DFT results

A top Ga atom (originally bonded to 5 F) carrying 2 NH3 on fivefold site of GaF3(01-12) (2.01 nm² cell) was studied in r2SCAN+rVV10 (remark: a state may be metastable), where its atomic charge of Ga from Bader analysis equals 2.10 e, its total Bader charge on the ligands equals 0.36 e, its outward movement of the Ga atom equals 0.28 Å, its d_min(Ga–surface) equals 1.87 Å and its remaining surface coordination of the Ga atom, ligands excluded equals 4.